RPBE-D3//r2SCAN+rVV10 predicts that Pt(MeCp)Me3 adsorbed on bare α-Al2O3(0001) (adsorbed as the whole molecule, 0.73 per square nanometre) (remark: not checked against measurements) has an adsorbate binding energy Eb (more negative = stronger binding) of -1.20 eV. optB88-vdW//rev-vdW-DF2 predicts that PF2 on Al/Ni-terminated NiAl(110) (remark: the same calculation in rev-vdW-DF2 missed its lab check) has a formation energy w.r.t. HF(g) + PH3(g) + H2(g) of -1.61 eV.